DFT results

At the DFT (r2SCAN) level, rhombohedral AlGa₂B₂P₅ [R3m, rhombohedral] (ordered R3m structure with 36% unlike-atom pairs) shows a total energy with respect to the R3m configuration with 14% unlike-atom pairs of 4.455 meV atom⁻¹.
At the GFN1-xTB (tight binding) level, rhombohedral Al₃GaBAs₅ [R3m, rhombohedral] (ordered R3m structure with 7% unlike-atom pairs) (remark: doubtful: it includes the strain energy of another functional's geometry) shows a total energy with respect to the R3m configuration with 14% unlike-atom pairs of -2.019 meV atom⁻¹.